{"compound": "Ca2Ge3O8", "space_group": "C2/m", "method": "r2SCAN", "particle elongation (Gibbs–Wulff construction)": 1.31, "particle flatness (Wulff model)": 1.023, "percentage area of the main crystallographic form in the equilibrium habit [%]": 37, "weighted surface energy of the Wulff shape [J m⁻²]": 0.95, "formation energy of a 5 nm nanoparticle [eV per atom]": -2.274, "degree of sphericity of the equilibrium crystal habit": 0.92}
{"compound": "Zr2Fe3Ge", "space_group": "P6_3/mmc", "method": "r2SCAN", "minimum anti-site pair energy [eV]": 0.84}
{"compound": "ZrPtGa", "space_group": "Pnma", "system": "(100) surface", "method": "r2SCAN", "surface energy [J m⁻²]": 1.7}
{"compound": "LiSb3O8", "space_group": "P21/c", "method": "r2SCAN", "ΔEf [eV per atom]": -1.7}
{"compound": "BaCrF5", "space_group": "P212121", "method": "r2SCAN+U", "volumetric mass density [g cm⁻³]": 4.83, "energy above the convex hull of competing phases [meV per atom]": -77}
{"compound": "Cu3Au4Ga", "space_group": "Pmma", "method": "r2SCAN", "magnetic moment [μ_B/atom]": 0.0}
{"compound": "BaPt2O6", "space_group": "P-31m", "method": "r2SCAN+rVV10", "incompressibility [GPa]": 100}
{"compound": "CaMnGeO4", "space_group": "Pnma", "method": "HSE06", "computed band gap [eV]": 3.5}
{"compound": "TlHoTe4", "space_group": "P4/nbm", "method": "HSE06", "remark": "4f levels left out", "computed minimum direct band gap [eV]": 1.59, "computed band gap with SOC [eV]": 0.41}
{"compound": "Fe3Co4Ge(113) surface", "space_group": "P4/mmm", "method": "r2SCAN", "surface energy [J m⁻²]": 2.5}
{"compound": "IrB3", "space_group": "P6_3/mmc", "method": "r2SCAN", "volumetric mass density [g cm⁻³]": 10.93, "energy above the convex hull of competing phases [meV per atom]": 110, "cohesion energy [eV per atom]": 6.45, "N(EF) [per eV per atom]": 0.41}
{"compound": "Hf3Ni4Ge4", "space_group": "Immm", "method": "LDA", "volumetric mass density [g cm⁻³]": 11.38, "energy above the convex hull of competing phases [meV per atom]": -10, "N(EF) [per eV per atom]": 0.29}